DFT results

PBEsol on rescaled r²SCAN geometries run on Al3Sc (Pm-3m), Cl trapped at a vacancy of Sc, Cl next to 12 Al, including the vacancy's formation, Cl taken from HCl with release of H2, removed Sc referred to the pure element (remark: not checked against measurements) finished: solution energy (without zero-point energy) = 3.65 eV, solution energy (with zero-point energy from r2SCAN) = 3.63 eV